DFT results

Calculations on the reaction Si-O + H2O → Si-OH + H-O of one molecule with one Si-O bond in amorphous-phase ZrSiO4 (one typical bond, r(Si–O) = 1.67 Å, CN(attacked Si) = 4 O, CN(leaving O) = 1 Si + 2 Zr, θ at O = 126°, 129° relative to the bond) with PBE0-D3(BJ) on r2SCAN+rVV10 geometries (remark: barely checked against measurements; a learned potential made the glass; other bonds change too; probably about 0.2 eV too low, to judge by coupled cluster on molecules; the search is unsure in glasses with a metal; includes the molecule's move from another atom, where it may react more easily; the attacked bond doesn't fully break) yield a barrier to reaction from the molecule's energetically most favourable state beside the bond of 2.47 eV.
Calculations on N at the asymmetric 31° grain boundary (-5 -3 4)/(-3 2 1) in θ-CuAl2 (lowest arrangement found, 3.63 solute atoms per nm²) with RPBE (remark: not checked against measurements; the solute changed the boundary's structure) yield a mean energy change per solute atom on segregation from its lowest-energy site in bulk CuAl2 (negative if trapped) of -0.30 eV.
With scalar-relativistic Hartree-Fock, we obtain for an isolated neutral Li–Ga atom pair (lowest electronic state found, classical scattering, repulsive part of the potential, vs. center-of-mass energy) (remark: not checked against measurements) a transport cross-section σ_tr at E = 100 eV of 1.64 Å², a transport cross-section σ_tr at E = 300 eV of 0.828 Å², a transport cross-section σ_tr at E = 1000 eV of 0.324 Å² and a transport cross-section σ_tr at E = 3000 eV of 0.124 Å².
Calculations on wurtzite Al0.67Sc0.33N with In on 16.7% of the cation sites (stress-free, one quasi-random Al24Sc16In8N48 cell, uniform polarization reversal through the layered hexagonal structure) with r2SCAN (remark: not checked against measurements) yield a ferroelectric switching barrier of 133.8 meV per formula unit, an end-point energy difference of the switching path (final minus initial) at fixed dopant arrangement of 2.3 meV per formula unit and a P_sp (half the switching charge along c) of 109.5 μC cm⁻².
Calculations on an Ir interstitial in monoclinic hafnium(IV) oxide (P21/c) (total magnetic moment 2 μB for q = +5 and 1 μB for q = +4) with r2SCAN (remark: an unsure charge correction; one charge would lose its carrier to a band; from an extrapolated curve; such values missed their lab check) yield a reorganization energy in charge state +5, from the optimized geometry of charge state +4 of 0.65 eV and a Huang–Rhys factor for lattice relaxation after the charge-state change +4 → +5, evaluated in charge state +5 of 17.
Calculations on gas-phase elimination of atomic fluorine from CF2BrCF2Br⁺ yielding CF2BrCFBr⁺ (parent molecule: 1,2-dibromotetrafluoroethane) with ωB97M-V//ωB97X-D3(BJ) (remark: not checked against measurements) yield a dissociation energy D_0 of 2.81 eV.
Calculations on a recoiling Si atom in SiGe (F-43m) (bonded to 4 Ge, 144-atom cell at 0 K, kicked along [-1 -0.72 0.65], 11° from pointing at a bonded neighbour, on a line that passes 0.5 Å from the Ge atom 2.4 Å ahead, one trajectory after a recoil of 20.6 eV) with r2SCAN molecular dynamics yield a potential energy relative to the perfect crystal at 413.69 fs of 12.42 eV and a potential energy relative to the perfect crystal at 621.56 fs of 12.30 eV.
With r2SCAN, we obtain for an O atom (bonded to 1 In, 1 Ga and 1 Zn; 3.45 Å from the defect) at an O vacancy (charge 0; the missing O was bonded to 2 In, 1 Ga and 1 Zn; nearest metals In at 1.8 Å, In at 1.9 Å, Ga at 2.2 Å, Zn at 2.5 Å and Ga at 3.6 Å) in amorphous In-Ga-Zn-O (In:Ga:Zn = 1:3:2) (remark: not checked against measurements; a learned potential made the glass; with the core hole its sign may differ) an initial-state contribution to the O 1s binding energy shift from the average over O atoms in the defect-free film of -0.51 eV and an O 1s binding energy shift without final-state effects, relative to the same atom in the absence of the defect of -0.26 eV.